Computed values

Fr2BaZn3F12 (R-3m)
functional: DFT-r2SCAN
DOS at the Fermi level: 0.24 per eV per atom

hexagonal CaAuIn intermetallic (P6_3/mmc)
functional: DFT-r2SCAN
DOS at the Fermi level: 0.42 per eV per atom